Computed values

When the (11-20) facet of trigonal SrCa2N2 (P-3m1) (d_slab = 7.9 Å) is calculated with DFT (PBEsol), the specific surface energy is 0.99 J/m².
We ran DFT (PBEsol) on the (100) facet of orthorhombic HfPdGa2 (Pnma) (d_slab = 13.0 Å) and found that its workfunction is 4.37 eV.
We ran DFT (PBEsol) on the (100) facet of tetragonal CdHg2S3 (I-4m2) (d_slab = 8.3 Å) and found that its electron affinity (EA) is 4.74 eV.
When the (10-10) facet of trigonal MnNi3Ga2 (P-3m1) (d_slab = 7.0 Å) is calculated with DFT (PBEsol), the net spin moment is 0.67 μ_B/atom.
We ran DFT (PBEsol) on Pt substituting for Ni in Ru3NiAl4 (I4/mmm) (1 in 4) and found that its DOS within ~0.4 eV of EF is 0.456 states/eV per atom.
We ran PET-OMat-S (machine-learned potential) on PtAuAl2 (P21/c) and found that its formation energy per atom is -0.68 eV atom⁻¹.
We ran DFT (r2SCAN) on a neutral zirconium antisite on the hafnium site in tetragonal HfZr3CN3 (P4mm) (32-atom supercell) and found that its DOS within ~0.4 eV of EF is 0.283 states/eV per atom.
When tetragonal YRhNiB2C (I-4m2) is calculated with hybrid DFT (HSE06) (remark: doubtful: it includes the strain energy of another functional's geometry), the formation energy per atom is -0.68 eV atom⁻¹.
We ran r²SCAN+D3(BJ) on monoclinic Ti2Sn3S4Se6 (Cm) and found that its effective mass of electrons is 0.83 m₀.
When the (100) facet of orthorhombic HgGeSe (Pmn2_1) (d_slab = 9.7 Å) is calculated with PBEsol+D3(BJ) (remark: doubtful: it includes the strain energy of another functional's geometry), the specific surface energy is 0.51 J/m².
We ran hybrid DFT (HSE06) on the (100) surface of PdAu2In (I-4m2) (8.2 Å film) and found that its workfunction is 4.54 eV.
When Cl substituting for S (site 2 of 3) in Pb7S3Se4 (Cm) (1 in 9) is calculated with hybrid DFT (HSE06), the calculated largest gap near EF is 0.737 eV and the calculated occupied-unoccupied gap is 0.000 eV.
Measurements on GeTe (R3m) find a work function of 4.8 eV (2e+20 carriers per cm³, p-type, from Al-Al2O3-GeTe junction, tunnelling). When a freestanding sheet of rhombohedral GeTe (R-3m) (4-layer slab) is calculated with rVV10 (remark: doubtful), the workfunction is 4.39 eV.
When Fe2Si8As3P5 (P1) is calculated with SevenNet-l3i5 (machine-learned potential), the formation energy per atom is -0.23 eV atom⁻¹.
When silver incorporated on the zinc sublattice in rhombohedral Sc4CoZnGa2 (R-3m) (1 out of 4) is calculated with DFT (PBEsol), the DOS within ~0.4 eV of EF is 0.592 states/eV per atom, the spin polarisation in the vicinity of the Fermi level is 2.72 %, the net μ_spin per cell is 2.085 Bohr magnetons and the largest atomic spin magnetic moment is 0.923 Bohr magnetons.
When Ag3Cu2 (I4/mmm) is calculated with SOGGA (remark: doubtful), the DOS within ~0.4 eV of EF is 0.257 states/eV per atom.